Crystal & System & Functional & Remark & Thickness coupling coefficient kt² [%] \\
\hline
wurtzite-structure Ga$_{0.75}$Sc$_{0.25}$N with 8.33% of its cation sites occupied by La & zero stress, one Ga$_{32}$Sc$_{12}$La$_{4}$N$_{48}$ special quasirandom structure (SQS) & DFT-LDA & not checked against measurements & 11.7 \\